Computed values

crystal	space group	case	method	remark	EA [eV]
H3CdSI3	P1	sheet, 2 layers	HSE06+D3	doubtful	2.8
ordered Cd$_{0.25}$Zn$_{0.75}$S	R3m	(11$\bar{2}$0) slab, thickness t = 9.6 Å	HISS	-	3.4
GeO	-	2D form	LAK	-	2.7
HfPo	P6$_{3}$/mmc	(10$\bar{1}$0) slab, thickness t = 6.4 Å	TASK	-	3.0
CdHgZn$_{3}$Te$_{5}$	R3m	(11$\bar{2}$0) slab, thickness t = 6.6 Å	r2SCAN	-	3.7
ZrGeO4	I41/a	(101) surface, 8.8 Å film	r2SCAN	-	2.5
AgHS	Aem2	2D form, 1-layer slab	r²SCAN+D3(BJ)	-	3.3
RbKSe$_{5}$	Cm	(010) slab, thickness t = 12.6 Å	HSE06	doubtful: the cells may differ in a second way, such as a distortion that only some of them made, so their differences needn't come from the stated change	3.0
ordered Hf$_{0.25}$Zr$_{0.75}$S$_{2}$	R$\bar{3}$m	2D form, 2L	HSE12	-	5.1
ordered Cd$_{0.4}$Zn$_{0.6}$Se	I$\bar{4}$m2	(100) slab, thickness t = 4.1 Å	r2SCAN	-	3.5
CsNaPH	P3m1	(11$\bar{2}$0) slab, thickness t = 5.1 Å	optB86b-vdW	-	1.9
Hf$_{2}$Ni$_{2}$AlSb	I$\bar{4}$2d	(010) slab, thickness t = 10.5 Å	r²SCAN+rVV10	-	4.1
LiZnPO$_{4}$	I$\bar{4}$	(100) slab, thickness t = 7.1 Å	HSE06	-	3.2
BaOsFeO$_{6}$	P312	(11$\bar{2}$0) slab, thickness t = 7.6 Å	HSE12	doubtful: this k-mesh is coarse for a metal	5.0
HgTlCl	-	(100) film, about 9 Å thick (on the ordered crystal's own axes), with F for the outermost Cl	HISS	-	3.4
Sr2CdAs2	Cmc21	(100) surface, 6.6 Å film	HLE16	-	3.3